Formula, Case, Theory, Bond distance of the new O–Zn bond in the final state [Å], Bond distance of the new H–O bond in the final state [Å]
adsorbate-free wurtzite ZnO(10-10), "ligand transfer O* + Htfac → O-H* + tfac* (tfac = trifluoroacetylacetonate), which hands tfac to a top Zn atom (originally bonded to 3 O), 1.34 nm² cell", r2SCAN+rVV10, 2.03, 0.99